formula & symmetry & system & theory & volume per atom [A^3/atom] \\
\hline
BiBr$_6$KMg & P312 & under 3 GPa pressure & DFT (PBEsol) & 29.9 \\
K$_2$SSb$_2$Se$_3$ & P1 & under 8 GPa pressure & SevenNet-l3i5 (machine-learned potential) & 24.0 \\